The etch step (*Ge)2(*GeH)SiF + HF(g) + H2O(g) → (*Ge)(*GeH)SiF2 + *GeH + H2O(g) (HF breaking the Si-Ge back bond, with H2O as the proton's relay; Ge in place of three of the site's Si neighbours) on silicon (100)-(2×1) with a single hydrogen on each dimer atom (lateral cell area of 1.18 nm²) was studied in r2SCAN+rVV10 (remark: this method missed its lab check on barriers; a higher saddle may lie on the way; the saddle covers only a later part of the step), where its ΔE‡ relative to the adsorbed state equals 1.03 eV and its transition-state energy relative to the separated reactants equals 0.14 eV.

Within RPBE//r2SCAN+rVV10, the reaction O-H* + NbF5 → O-NbF4* + HF (first ligand exchange) on (101) face of α-cristobalite (SiO2) bearing 4.9 single silanols (≡Si–OH) per square nanometre (periodic cell with a 1.63 nm² cross section) (remark: r2SCAN+rVV10 missed its lab check on barriers) is found to have a transition-state energy above the adsorbed reactants of 0.83 eV, a transition-state energy relative to the separated reactants of 0.44 eV, a reverse activation energy relative to the adsorbed products of 0.62 eV and an overall E_a (max. rise from any state to a later state, incl. desorption) of 0.83 eV.

Within ωB97M-V//r2SCAN+rVV10, the reaction Ru(tmm)(CO)2* + H2 → RuH(CO)2(tmm·H)* (and then RuC6H8O2 leaves to the gas) on amorphous Si3N4 with 4.3 NH2 and 4.3 NH per nm², carrying the product of Ru(tmm)(CO)3 → Ru(tmm)(CO)2* + CO (lateral cell area: 1.16 nm²) (remark: not checked against measurements; its edge-sharing tetrahedra may be unusually reactive; one patch of a glass that a learned potential made; the slab has a lower form) is found to have a ΔE‡ (from the adsorbed state) of 1.05 eV, a transition-state energy relative to the separated reactants of 0.94 eV, a reaction energy from the separated reactants to the adsorbed products, with the surface annealed of -0.31 eV, a reaction energy from the separated reactants to the separated products, with the surface annealed of 0.34 eV and an energy of desorption of the volatile product of 0.65 eV.